With r2SCAN+rVV10, we obtain for the reaction Ru(tmm)(CO)3 → Ru(tmm)(CO)2* + CO (Ru(tmm)(CO)3 = tricarbonyl(trimethylenemethane)ruthenium) at a full inhibitor layer of (dimethylamino)trimethylsilane (bound by SiMe3(NMe2) + H* → SiC3H9* + C2H7N; 2.7 per nm²), less one molecule per cell, on amorphous WO3 with 4.1 OH per nm² (a model of tungsten's native oxide) (1.46 nm² cell) (remark: not checked against measurements; one patch of a glass that a learned potential made) a reaction energy from the separated reactants to the adsorbed products of 0.63 eV and an energy of the separated products relative to the separated reactants of 0.87 eV.

Calculations on the reaction WF6 → WF5* + F* (dissociative adsorption) on Mo(110), with half a layer of O in threefold hollows (2×1) (1.12 nm² cell) with r2SCAN+rVV10 (remark: other bonds change too) yield a ZPE correction to the reaction energy, separated reactants → product of -0.01 eV.

With r2SCAN+rVV10, we obtain for the etch step (*O)3Si(CH3) + HF(g) → (*O)3SiF + CH4(g) (HF replacing CH3) on amorphous SiO2 with 4.1 Si-CH3 per nm² (site with one Si atom initially bonded to three O (1.62, 1.64, 1.67 Å) and one C (1.85 Å), 1.45 nm² surface cell) (remark: may include the release of crowding strain; one patch of a glass that a learned potential made; one site of one small amorphous model) a new silicon–fluorine bond length in the product of 1.58 angstrom.

With r2SCAN+rVV10, we obtain for the removal of one surface atom as SiCl2(g) on Si(100)-p(2×2) + 3.4 Cl/nm², adsorbed on the bare buckled-dimer surface (cell area 1.18 nm²) (remark: not checked against measurements; an upper bound) a removal energy at the easiest site found, with any ligands taken from the surface of 5.35 eV.

Calculations on the reaction O-H* + Ru(EtCp)(dmpd) → O-Ru(EtCp)* + Hdmpd (Ru(EtCp)(dmpd) = (2,4-dimethylpentadienyl)(ethylcyclopentadienyl)ruthenium) on Cu₂O(100) with 5.6 bridging OH/nm² (model of native copper oxide) (supercell area of 1.43 nm²) with r2SCAN+rVV10 yield an interatomic distance across the newly formed Ru–O bond in the relaxed product of 1.96 angstrom.

With harmonic transition-state theory on RPBE//rev-vdW-DF2, we obtain for HCOOH* → CHOH* + O* on EtCp-precovered Ru(0001) (1.3 EtCp/nm²) (A = 1.59 nm²) (remark: an adsorbed state may be short-lived) a log10 of the site-normalized backward rate constant in s⁻¹ at unit coverages, 300 °C of 3.5.

With transition-state theory with Eckart tunneling on PW6B95-D3(BJ)//ωB97X-D3(BJ), we obtain for the gas-phase abstraction reaction of H atoms with MoF₅ to give MoF₄ and HF (remark: not checked against measurements) a log10(k∞/cm³ molecule⁻¹ s⁻¹) at 100 °C of -15.4, a log10(k∞/cm³ molecule⁻¹ s⁻¹) at 200 °C of -14.5, a log10(k∞/cm³ molecule⁻¹ s⁻¹) at 300 °C of -13.8 and a log10(k∞/cm³ molecule⁻¹ s⁻¹) at 400 °C of -13.4.

Calculations on the recoil ejection of CuF from the surface of initially clean Cu(111) with 9.1 F atoms added per nm² (kick along the outward normal to the group CuF as a whole with ligands that it shared with its neighbours, which has 9 Cu-Cu, 1 Cu-F and 2 F-Cu bonds to the surface and whose Cu lies 1.33 Å below the highest atom, 0.66 nm² cell at 0 K, one trajectory after a recoil of 6.213 eV) with r2SCAN molecular dynamics (remark: may be off, as the trajectory didn't conserve energy well) yield an instantaneous restoring force experienced by the CuF moiety at time 138.24 fs of 0.84 eV/Å and an instantaneous restoring force experienced by the CuF moiety at time 172.67 fs of 0.43 eV/Å.

With transition-state theory on ωB97M-V//r2SCAN+rVV10, we obtain for the reaction [C4H10O3P]* + Mo(cht)(CO)3 → [C4H10O3P]Mo(cht)(CO)2* + CO (Mo(cht)(CO)3 = tricarbonyl(cycloheptatriene)molybdenum) at a full inhibitor layer of butylphosphonic acid (bound by BuPO3H2 + OH* → PC4H10O3* + H2O; 5.4 per nm²), less one molecule per cell, on amorphous Al₂O₃ with 7.2 OH per 100 Å² of surface (1.11 nm² supercell, gas pressure 10 Pa) (remark: not checked against measurements; one patch of a glass that a learned potential made; the reference layer relaxed to a lower form; the separated products may be too high; the slab has a lower form; with estimated vibrations) a −kB d ln k_des/d(1/T) of the gaseous product at 250 °C of 0.45 eV and a log10[k_des(product) (s⁻¹)] at 250 °C of 11.5.

With HSE06 on r2SCAN geometries, we obtain for an O atom (bonded to 2 In and 1 Zn; 3.59 Å from the defect) at interstitial H (charge -1; as a hydroxyl; nearest metals In at 2.4 Å, In at 2.5 Å, Zn at 2.6 Å, Zn at 2.8 Å and Ga at 3.1 Å) in amorphous InGaZnO₄ with a low mass density of 5.24 g cm⁻³ (remark: such values missed their lab check; a learned potential made the glass; metals trap two of the electrons, and in HSE06 such forms are almost never as stable as charge +1; includes a lasting rearrangement of the glass) an oxygen-17 quadrupolar coupling C_Q of 6.13 MHz.

Calculations on CF₄ on an unpassivated rutile TiO₂(110) surface (molecular adsorbate, areal density 0.87 nm⁻²) with ωB97M-V//r2SCAN+rVV10 (remark: not checked against measurements; depends on the slab's thickness) yield an adsorption energy (negative if bound) of -0.42 eV.

Calculations on the reaction Rh(EtCp)(cod)* → Rh(cyclo[CH2CH2CHCHCH2CHCHCH])(EtCp)* + H* on Rh(111) (cod: 1,5-cyclooctadiene) with r2SCAN+rVV10//rev-vdW-DF2 (remark: this method puts whole depositions too far uphill; the slab's lower magnetic state isn't used) yield a reaction energy with each species adsorbed separately of -2.12 eV.

Calculations on La-doped zinc-blende Al₀.₆₇Sc₀.₃₃N (2.08% of cations replaced) (unstressed, disorder represented by a single Al₃₁Sc₁₆LaN₄₈ quasirandom cell) with DFT (PBEsol) (remark: not checked against measurements) yield a relative energy with respect to the wurtzite phase of 109.7 meV per formula unit.

Calculations on the MoO₂–MoSi₂(110) adsorption system (tetragonal substrate, molybdenum/silicon surface termination) with optB88-vdW//rev-vdW-DF2 (remark: the same calculation in rev-vdW-DF2 missed its lab check) yield an adsorption energy E_ads (negative = bound) of -5.44 eV and an energy of formation from Mo(s), H₂O(g) and H₂(g) of -1.46 eV.

With optB88-vdW//rev-vdW-DF2, we obtain for the reaction Ni(EtCp)* → Ni(cyclo[C(CHCH3)CHCHCHCH])* + H* on Ni/Si-terminated NiSi(111) (remark: the same calculation in rev-vdW-DF2 missed its lab check; the barrier may be too low, as DFT didn't follow the whole path) a transition-state energy relative to the adsorbed reactant of 0.70 eV.

Calculations on the reaction Zr* + SiCl4(g) → [1 Si in Zr's place]* + ZrCl4(g) at a top Zr atom (originally bonded to 6 O) on bare monoclinic ZrO2(-111) (1.33 nm² cell) with r2SCAN+rVV10 (remark: not checked against measurements) yield a ΔE_rxn of the conversion of 0.94 eV.